First-principles data

* Be2CdZn3Te6 in P3m1: HSE06 (remark: doubtful: it includes the strain energy of another functional's geometry) heat of formation -0.5 eV atom⁻¹